According to SG4, Ni4AgPdSn8 (space group C2/m) (remark: doubtful: it includes the strain energy of another functional's geometry) has a formation energy referenced to the R-3m phases of Ni<sub>2</sub>AgSn<sub>4</sub> and Ni<sub>2</sub>PdSn<sub>4</sub> of -0.219 meV per atom.